Calculated properties

Mg2CdO3 (Pmmm) by DFT-PBEsol → formation energy from the elements -2.14 eV atom⁻¹
Li3Zr3PdPt2Ga3 (Imm2) by r2SCAN+D3(BJ)-ATM → formation energy from the elements -0.86 eV atom⁻¹
Ta2TiN3 (Amm2) by DFT (LDA) (remark: doubtful: it includes the strain energy of another functional's geometry) → formation energy from the elements -1.88 eV atom⁻¹
Hf2MoAu (P4/mmm) by DFT-HSE06 → formation energy from the elements -0.35 eV atom⁻¹
Tl3InP2As2 (C2) by DFT-PBEsol → formation energy from the elements 0.09 eV atom⁻¹
Ba2CaCl6 (P-62m) by DFT (LDA) (remark: doubtful: it includes the strain energy of another functional's geometry) → formation energy from the elements -2.72 eV atom⁻¹
ReMo3Se8 (P-6m2) by MS2 (remark: doubtful: it includes the strain energy of another functional's geometry) → formation energy from the elements -0.53 eV atom⁻¹
LaY2ZrO (P4/mmm) by SevenNet-0 (machine-learned potential) (remark: doubtful: it relaxed to a cell whose proportions differ from the given one's by over 8%) → formation energy from the elements -1.09 eV atom⁻¹
SrCaAl4O8 (F-43m) by r2SCAN+D3(BJ)-ATM → formation energy from the elements -3.12 eV atom⁻¹
ZnSiP2 (Pna21) by AM05 (remark: doubtful: it includes the strain energy of another functional's geometry) → formation energy from the elements -0.31 eV atom⁻¹ [experimental value: ZnSiP2 (I-42d): formation enthalpy = -123.9 kJ/mol]
Zr3Pd4As4 (I-42m) by MS1 → formation energy from the elements -0.83 eV atom⁻¹
Bi4Se3O4 (Amm2) by SevenNet-0 (machine-learned potential) → formation energy from the elements -0.89 eV atom⁻¹